Simulation summary

Calculations on ZrNbCr (space group Imma) with r2SCAN meta-GGA yield a Fermi-level DOS projected onto Zr 4d orbitals (per eV per Zr atom) of 0.94, a Fermi-level DOS projected onto Nb 4d orbitals (per eV per Nb atom) of 0.75 and a Fermi-level DOS projected onto Cr 3d orbitals (per eV per Cr atom) of 0.62. With r2SCAN meta-GGA, we obtain for NbMoGaC (space group P-3m1) a Fermi-level DOS projected onto Nb 4d orbitals (per eV per Nb atom) of 0.73, a Fermi-level DOS projected onto Mo 4d orbitals (per eV per Mo atom) of 0.73, a Fermi-level DOS projected onto Ga 4s orbitals (per eV per Ga atom) of 0.072, a Fermi-level DOS projected onto Ga 4p orbitals (per eV per Ga atom) of 0.16 and a Fermi-level DOS projected onto C 2p orbitals (per eV per C atom) of 0.11. Calculations on AgRh2S4 (space group Fd-3m) with r2SCAN meta-GGA yield a Fermi-level DOS projected onto Ag 4d orbitals (per eV per Ag atom) of 0.55, a Fermi-level DOS projected onto Rh 4d orbitals (per eV per Rh atom) of 0.83 and a Fermi-level DOS projected onto S 3p orbitals (per eV per S atom) of 0.93. With r2SCAN meta-GGA, we obtain for ScTiZn6 (space group P-6m2) a Fermi-level DOS projected onto Sc 3d orbitals (per eV per Sc atom) of 0.81, a Fermi-level DOS projected onto Ti 3d orbitals (per eV per Ti atom) of 1.21 and a Fermi-level DOS projected onto Zn 3d orbitals (per eV per Zn atom) of 0.011.